Calculations on an extra Li atom in amorphous ZnSnO3 (charge +1, Fermi level at mid-gap, mean over cells' lowest sites) with r2SCAN+rVV10 on r2SCAN geometries (remark: not checked against measurements; a learned potential made the glass) yield a solution energy referenced to bulk Li of -3.56 eV and a solution energy relative to a free lithium atom of -5.18 eV.
With HSE06, we obtain for Cr on Si's site in diamond cubic Si (Fd-3m) (net spin 2 μB at charge 0 and 3 μB at charge -1) (remark: may be a broken-symmetry spin state) a (0/-1) thermodynamic transition level above the valence band edge of 0.88 eV and a (0/-1) thermodynamic transition level below the conduction band edge of 0.26 eV.
With r2SCAN+rVV10//rev-vdW-DF2, we obtain for Ni(tmeda)Cl adsorbed on Al/Ni-terminated NiAl(110) (tmeda: tetramethylethylenediamine) (remark: the same calculation in rev-vdW-DF2 missed its lab check; some starts fell apart, so it may be short-lived) a formation energy relative to Ni(s), CH4(g), NH3(g), HCl(g) and H2(g) of 4.11 eV.
With HSE06//r2SCAN+rVV10, we obtain for the reaction HCl(g) → Cl(surface) + 1/2 H2(g) on initially unpassivated InP(110) with chlorine adsorbed to an areal density of 4.1 atoms/nm² (1.47 nm^2 surface supercell) (remark: r2SCAN+rVV10 missed its lab check on metals; a rebuilt layer, which a real surface needn't reach) a cumulative average reaction energy up to this coverage, starting from zero of -0.81 eV.
With HSE06-D3//r2SCAN+rVV10, we obtain for H2S on hydroxylated α-Al2O3(1-102) (4.1 terminal OH, 4.1 bridging OH per nm²) (coverage 0.82 per nm², reacted: split into SH (on Al) and H (on O), 1 S-H bond opened) (remark: not checked against measurements; other products may be lower) an E_ads for reactive adsorption from the gas phase (negative if exothermic) of -1.71 eV.
Calculations on Ir(111) with adsorbed IrF3 with RPBE//rev-vdW-DF2 (remark: the same calculation in rev-vdW-DF2 missed its lab check) yield an E_ads (negative if bound) of -2.99 eV and a ΔEf (vs. Ir(s), HF(g), H2(g)) of 1.93 eV.
Calculations on the reaction 9 RhSi(s) + Rh(acac)3(g) → 2 Rh5Si3(s) + 3 SiO2(s) + 39/4 C(s) + 21/4 CH4(g) (acac: acetylacetonate) with RPBE//rev-vdW-DF2 (remark: this method missed its lab check, putting depositions too far uphill) yield a ΔE_elec of reaction of -13.93 eV, a Gibbs free energy change at 200 °C for gaseous reactants and products each at 1 bar of -16.34 eV, a Gibbs free energy change at 300 °C for gaseous reactants and products each at 1 bar of -16.77 eV and a Gibbs free energy change at 400 °C for gaseous reactants and products each at 1 bar of -17.17 eV.
With r2SCAN, we obtain for H* on hcp Ru(10-11), one adsorbate per cell (termination with d₁₂ = 0.34 Å as cut, surface area per cell 105 Å²) a mean length of the Ru–H bonds joining the added atoms to the substrate of 1.89 angstrom.
With optB88-vdW//rev-vdW-DF2, we obtain for the reaction Al(N(CH3)2)2(EtCp)* → Al(N(CH3)2)(EtCp)* + N(CH3)2* on Al/Co-terminated CoAl(110) (remark: the same calculation in rev-vdW-DF2 missed its lab check) an activation energy (Ea) relative to the adsorbed reactant state of 0.99 eV and a TS energy vs. gas-phase reactant of -2.22 eV.
With r2SCAN on r2SCAN+rVV10 geometries, we obtain for an Al atom (in C2H7AlN; bonded to N and C, and to 3 N of the surface) of the adsorbed product of the step N-AlEt2* + NH3 → N-AlEt(NH2)* + C2H6 (earlier: AlEt3 monomer binds at N-H and loses Et as C2H6) on NH2/NH-terminated β-Si3N4(0001) with 6.0 NH2 nm⁻² and 6.0 NH nm⁻² (θ = 0.67 nm⁻²) (remark: the product may have lower forms) a Bader charge on Al in the ground state of 2.39 e, a final-state Bader charge of Al, including the core-hole charge of 2.58 e and a number of electrons gained by the adsorbate on core-hole formation from Bader analysis, which overestimates the charge transfer of 0.43.
Calculations on the aqueous conversion of [RuO3(OH)2]²⁻ (trigonal bipyramidal, triplet) to [RuO4]²⁻ (tetrahedral, triplet) (balancing H2O in the liquid state) with r2SCAN-D4/SMD//B3LYP-D4 with no outer waters (remark: not checked against measurements) yield a standard Gibbs free energy change at 25 °C of 16.2 kJ/mol.
Calculations on an uncovered Al(111) surface (0.83 nm^2 surface supercell) with rev-vdW-DF2//r2SCAN+rVV10 yield a work function of 4.24 eV.